DFT results

compound & space group & system & functional & remark & result \\
\hline
a-Al$_{2}$O$_{3}$ with a surface OH coverage of 7.2 per nm² & - & reaction O-H* + Ru(tmm)(CO)3 → O-Ru(CO)3(tmm·H)* (Ru(tmm)(CO)3 = tricarbonyl(trimethylenemethane)ruthenium) at a full inhibitor layer of bis(dimethylamino)dimethylsilane (bound by SiMe2(NMe2)2 + H* → SiC4H12N* + C2H7N; 1.8 per nm²), less one molecule per cell,, 1.11 nm² supercell, gas pressure 10 Pa & transition-state theory on rev-vdW-DF2//r²SCAN+rVV10 & not checked against measurements; no saddle was found; one patch of a glass that a learned potential made; the product can fall back, so it assumes a further step that takes 1 s; the products lie above the transition state; the slab has a lower form; with estimated vibrations & log10(r$_{net}$ / s⁻¹) per site at 150 °C, competing reactions neglected -16.4; log10(r$_{net}$ / s⁻¹) per site at 250 °C, competing reactions neglected -16.0; log10(r$_{net}$ / s⁻¹) per site at 350 °C, competing reactions neglected -15.7 \\
an isolated pair of neutral S and Pd atoms & - & lowest electronic state found, positive if the Pd end is positive & scalar-relativistic r²SCAN & - & dipole moment at a separation of 0.25 Å -1.46 D; dipole moment at a separation of 0.3 Å -0.82 D; dipole moment at a separation of 0.35 Å -1.28 D; dipole moment at a separation of 0.4 Å -1.17 D; dipole moment at a separation of 0.45 Å -0.88 D; dipole moment at a separation of 0.5 Å -0.46 D \\
CH$_{2}$CC* → CHCC* + H* on Ir(211) & - & - & optB88-vdW//rev-vdW-DF2 & not checked against measurements & reaction energy for separately adsorbed reactants and products 0.41 eV \\
BN & F-43m & P on B's site, charge +1, 1 unpaired electron, no free-carrier scattering, 1e20 defects/cm³, 300 K, relaxation-time approximation & r²SCAN + T-matrix and Boltzmann transport & this method missed its lab check on dopants that give free carriers; the defect's scattering is probably a little low; leaves out scattering by the defect's spin or reorientation & phonon frequency at 50% cumulative lattice thermal conductivity 7.2 THz; cutoff phonon mean free path for 50% accumulation of κ$_{lat}$ 410 nm \\
one Y atom on substrate-free graphene with a V$_{6}$ hole (one C6 ring removed) and one H attached to each of its 6 rim atoms & - & - & r²SCAN+rVV10 & not checked against measurements & penetration barrier through the sheet from the landing site 1.07 eV \\
Cu & Fm$\bar{3}$m & interstitial B paired with interstitial H, separated by 3.72 Å, 1 host atom adjacent to both, 6 Cu around B, 6 Cu around H, 108-site supercell & PBEsol on rescaled r²SCAN geometries & not checked against measurements; the lone B has another site of nearly the same energy & binding energy E$_{b}$ (positive values indicate an attractive interaction) -0.022 eV \\
reaction OsOCl$_{3}$(g) + e⁻ → OsCl$_{3}$⁺(g) + O(g) + 2e⁻ & - & - & PBE0-D3(BJ)//ωB97X-D3(BJ) & not checked against measurements & 0 K thermochemical threshold energy 13.79 eV \\
amorphous InGaZnO_x (In/Ga/Zn molar ratio 1/2/1) & - & O atom (bonded to 1 In, 1 Ga and 1 Zn; 3.34 Å from the defect) at an O vacancy (charge 0; the missing O was bonded to 3 In and 1 Ga; nearest metals In at 1.3 Å, Ga at 2.0 Å, In at 2.4 Å, In at 2.5 Å and Zn at 3.1 Å) & r2SCAN & not checked against measurements; a learned potential made the glass; with the core hole its sign may differ & ΔE$_{B}$(O 1s, initial state) with respect to the pristine-film O average -0.10 eV; defect-induced initial-state shift in the O 1s binding energy of the same atom 0.29 eV \\
clean W(110) surface & - & reaction SiH3(NSi2H6) → Si3NH7* + H* + H* (in which further bonds part too), 1.13 nm² of surface per supercell & RPBE//r²SCAN+rVV10 & not checked against measurements; other bonds change too; the path is probably at a poor site & ΔE, separated reactants → adsorbed products -3.68 eV \\
beta-Si3N4 & P63/m & Sb on N's site, in its lowest form at each charge & HSE06 & not checked against measurements & ε(0/-2) − E$_{VBM}$ at ΔV/V = -1.5% (hydrostatic) 4.685 eV; ε(0/-2) − E$_{VBM}$ at ΔV/V = +1.5% (hydrostatic) 4.717 eV; (0/-2) charge transition level above the VBM at -2% biaxial strain in the (001) plane 4.469 eV; (0/-2) charge transition level above the VBM at +2% biaxial strain in the (001) plane 4.860 eV; ε(0/-2) − E$_{VBM}$ for the lowest-energy orientation under [100] uniaxial stress at -1% strain 4.720 eV; ε(0/-2) − E$_{VBM}$ for the lowest-energy orientation under [100] uniaxial stress at +1% strain 4.767 eV \\
amorphous SiO$_{2}$ surface at a coverage of 4.1 OH per nm² & - & O atom (in CO2; bonded to C, and to Si of the surface; accepting an H bond from O) of reacted CO2 (inserted into a surface Si-O bond), coverage 0.69 × 10¹⁴ cm⁻² & HSE06 ΔSCF on r²SCAN+rVV10 geometries & its lab check passed, but had no case like this; one small patch, and a learned potential made the glass; the surface is metastable, as it has a lower form; other products may be lower & O 1s binding energy (referenced to the vacuum level of the adsorbate-free surface, calibrated to one measured line) 539.55 eV; O 1s chemical shift referenced to the substrate's own O 1s line 1.38 eV \\
the gas-phase reaction Rh(hfac)(cod) + H2 → RhH(cod) + Hhfac & - & cod: 1,5-cyclooctadiene, hfac: hexafluoroacetylacetonato & ωB97M(2)//PBE0-D3(BJ) & not checked against measurements & reaction enthalpy at 298 K 217.7 kJ mol⁻¹ \\
gaseous MoCl2(CO)3⁻ & - & doublet, anion of: tricarbonyldichloromolybdenum & ωB97X-D3(BJ) & - & Hirshfeld spin population on each Cl atom 0.07; min. Hirshfeld spin on one CO ligand 0.04; highest Hirshfeld spin density on any one CO ligand 0.16 \\
wurtzite ZnO, 180° domain wall, (11$\bar{2}$0) wall plane & - & armchair domain wall between opposite polarities, -3% biaxial strain transverse to the polar axis & r²SCAN+rVV10 & - & mean Zn bond length in the bulk-like region of a domain 1.948 angstrom; mean Zn bond length at the domain wall 1.944 angstrom; mean bond length of Zn at the moving wall's transition state 1.940 angstrom \\
aqueous cleavage of the Si-O bond of Si(CH2SiH3)(OH)2-OSiH3 (a cluster model of a low-k film or a silane's monolayer) by HF & - & associative pathway, 3 additional explicit waters, etchant concentration 1 mol/L & ωB97M-V/SMD//B3LYP-D4 & this method missed its lab check; the change with temperature is unreliable & Gibbs free energy of activation ΔG‡ at 80 °C for the greatest climb from the reactants or any previously reached minimum 72.8 kJ mol⁻¹; common logarithm of the transition-state theory (TST) rate per bond per second in 1 molar etchant at 80 °C 2.1 \\
zirconium adatom on a free-standing trigonal-prismatic (2H) WS$_{2}$ monolayer & - & - & r²SCAN+rVV10 & such values missed their lab check & double donor level (2+/1+) above E$_{v}$ 0.10 eV; double donor level (2+/1+) below E$_{c}$ 1.87 eV; ε(+2/+1) vs. vacuum -5.85 eV \\
SiO(a) → O(a) + Si(a) dissociation step on the Al/Rh-terminated RhAl(110) facet & - & - & harmonic transition-state theory on r²SCAN+rVV10//rev-vdW-DF2 & the same calculation in rev-vdW-DF2 missed its lab check on barriers & log10 k$_{fwd}$ (s⁻¹) at 200 °C 5.2; log10 k$_{fwd}$ (s⁻¹) at 300 °C 6.5; log10 k$_{fwd}$ (s⁻¹) at 400 °C 7.5; lg(k$_{rev}$/s⁻¹) at 300 °C, site-normalised, unit coverages 10.0; common logarithm of the reaction probability per molecule striking the surface from the gas at 300 °C 0.0 \\
product complex of the gas-phase protolysis Pt(MeCp)(CH3)3 + HCl → Pt(CH3)3Cl + MeCpH & - & singlet; MeCpH: 1-methylcyclopentadiene & r²SCAN-D4//ωB97X-D3(BJ) & not checked against measurements & H$_{rel}$ (298 K, separated reactants as zero) -41.7 kJ mol⁻¹ \\
aqueous-phase hydrolysis of the Si-Ge linkage by water in the SiH(GeH$_{3}$)F-GeH$_{3}$ cluster representing SiGe & - & model with 3 extra explicit waters, reacting associatively in pure water & PBE0-D3(BJ)/SMD//B3LYP-D4 & this method missed its lab check; in ωB97M-V/SMD it lies below a neighboring minimum, so is no barrier from that side & first transition-state Gibbs energy referenced to infinitely separated reactants (silicon–oxygen bond formation and 2 hydrogen transfers, 25 °C) 61.7 kJ mol⁻¹; TS3 free energy referenced to the free reactants (H transfer, 25 °C) 58.3 kJ mol⁻¹ \\
hexacoordinate site on the (100) face of ScF$_{3}$ & - & reaction Sc(acac)3* → Sc vacancy + Sc(acac)3(g) at a top Sc atom (originally bonded to 6 F), periodic surface cell, 1.62 nm² in area & RPBE//r²SCAN+rVV10 & not checked against measurements; a state may be metastable; crowded by its periodic images; includes a rearrangement of the surface; the vacancy's form may be peculiar to r2SCAN+rVV10 & energy change on desorption of the etch product 0.09 eV \\
Ti-doped m-Hf$_{0.5}$Zr$_{0.5}$O$_{2}$ (P21/c), 3.12 cat% Ti & - & σ = 0, single SQS configuration, Zr$_{16}$Hf$_{15}$TiO$_{64}$ & r2SCAN & not checked against measurements & mean high-frequency relative permittivity 4.77 \\
hydroxylated MgO(111) with 1.1 of its 13.1 bridging OH groups per nm² replaced by Cl & - & periodic surface cell, 0.92 nm² in area & r²SCAN+rVV10 & - & modification-induced vacuum level shift, measured against the potential deep inside the slab 0.94 eV \\
monoclinic HfO2 & P21/c & S on O's site, on the O site with 3 Hf neighbours at a mean 2.08 Å, net spin 0 μB at charge +4 and 1 μB at charge +3, in a metastable form at charge +3 & DD-r²SCAN + one-dimensional multiphonon theory with HSE06 coupling & it has rearranged away from the named sites; the same atoms are lower as another defect; a lower electronic state was found; one charge is never the lowest (negative U); the host also self-traps holes; the repulsion is overstated; depends on where the coupling is taken; such values missed their lab check badly, and real capture can be far faster & hole-capture cross section of the +3 charge state at 300 K, direct multiphonon process 1.6e-22 cm² \\
amorphous InGaZnO_x (In/Ga/Zn molar ratio 3/2/1) & - & O atom (bonded to 3 In and 1 Zn; 3.97 Å from the defect) at an O vacancy holding one H (charge -1; as H on metal; the missing O was bonded to 3 In and 1 Ga; nearest metals Ga at 2.0 Å, In at 2.3 Å, In at 2.3 Å, In at 2.8 Å and Zn at 3.5 Å) & r2SCAN & not checked against measurements; a learned potential made the glass; it may ionize in a larger cell; metals trap two of the electrons, and in HSE06 such forms are almost never as stable as charge +1; includes a lasting rearrangement of the glass; without the cell's charged background, about 0.2 eV higher per unit of positive charge; with the core hole its sign may differ & ΔE$_{B}$(O 1s, initial state) with respect to the pristine-film O average 0.17 eV; defect-induced initial-state shift in the O 1s binding energy of the same atom -0.29 eV \\
the reaction NbCl5(g) + 13/4 SiH2Cl2(g) → NbSi2(s) + 5/4 SiCl4(g) + 13/2 HCl(g) & - & - & optB88-vdW//rev-vdW-DF2 & this method missed its lab check, putting depositions too far uphill & E$_{elec}$(products) − E$_{elec}$(reactants) 3.53 eV; Gibbs free energy change at 200 °C for gaseous reactants and products each at 1 bar 1.60 eV; Gibbs free energy change at 300 °C for gaseous reactants and products each at 1 bar 1.22 eV; Gibbs free energy change at 400 °C for gaseous reactants and products each at 1 bar 0.84 eV \\
gas-phase ion-pair formation e⁻ + AlMe2(hfac) → AlMe(hfac)⁺ + CH3⁻ + e⁻ & - & hfac: hexafluoroacetylacetonato & PBE0-D3(BJ)//ωB97X-D3(BJ) & not checked against measurements & 0 K thermochemical threshold energy 9.57 eV \\
low-density non-crystalline InGaZnO$_{4}$ (mass density 5.53 g/cm³) & - & Ga atom (neighbours O at 1.85, 1.89, 1.91 and 2.03 Å; H at 1.69 Å; nearest metal In at 2.95 Å; 1.69 Å from the defect) at an O vacancy holding one H (charge -1; as H on metal; the missing O was bonded to 3 In and 1 Ga; nearest metals Ga at 2.0 Å, In at 2.2 Å, In at 2.3 Å, In at 2.7 Å and In at 3.0 Å) & r2SCAN & such values missed their lab check; a learned potential made the glass; metals trap two of the electrons, and in HSE06 such forms are almost never as stable as charge +1 & ⁷¹Ga quadrupolar coupling constant C_Q 13.7 MHz; η$_{Q}$ 0.50 \\
thermal ALD of Ru on Ru(0001) from Ru(C2H5)Cp(CO)2, then N2O & - & doses: 10 Pa for 2 s then 100 Pa for 10 s, with 5 s purges & a mean-field microkinetic model on rev-vdW-DF2 (worse than guessing on published processes) & this model missed its lab check; the model has no sink for the precursor's carbon, so any that stays limits growth; self-limited growth, with solid C favoured; the cycles swing, perhaps falsely, and their mean is taken & net number of Ru atoms deposited per unit area per cycle at 300 °C 0.30 atoms/nm² \\
TiO$_{2}$ (anatase, 8 f.u.) with 1 of the Ti sites occupied by Ba and 1 of the O sites vacant & - & lowest-energy configuration found, relaxed to zero stress, space group Cm & r²SCAN+rVV10 & not checked against measurements; the anatase cell is probably only metastable; the anatase cell is partly reconstructed & smallest unit-cell parameter 3.653 angstrom; length of the second-longest cell vector 3.883 angstrom; largest lattice constant 10.610 angstrom; V/Z 37.28 Å^3; maximum displacement from an ideal lattice site 1.22 angstrom \\
the gas-phase dissociation Rh(EtCp)2 → Rh(EtCp) + EtCp & - & - & ωB97M-V//ωB97X-D3(BJ) & not checked against measurements & BDE at 0 K 3.78 eV \\
first TS of the aqueous Y(OH)$_{2}$(H$_{2}$O)-OY(OH)$_{2}$(H$_{2}$O) + HF reaction (Y-O bond breaking, cluster model of Y$_{2}$O$_{3}$) & - & 3 further explicit waters, etchant at 1 mol/L, a path on which the metal first binds the new group; at this point: Y-F forms & ωB97M-V/SMD//B3LYP-D4 & - & Wiberg index of the scissile Y–O bond to the leaving group 0.47; IAO-derived charge of the yttrium center 1.50 e; net atomic charge of the leaving O from IAO population analysis -0.84 e; Wiberg index of the developing Y···F bond 0.10 \\
Si dangling bond back-bonded to one Ge, one O and one Si near the interface of HfO$_{2}$/SiO$_{2}$ on Si$_{0.75}$Ge$_{0.25}$(001) pseudomorphically strained to Si & - & 0.6 Å into the Si0.75Ge0.25 from interface 1, the upper (001) face of Si0.75Ge0.25 against SiO2, total charge 0, reaction: Si-H + H2O → Si-OH + H2 & HSE06 & one path at one site in one model; the molecule starts bonded to another atom; the products have a lower arrangement; not checked against measurements & energy change of the reaction (products minus reactants) 1.85 eV \\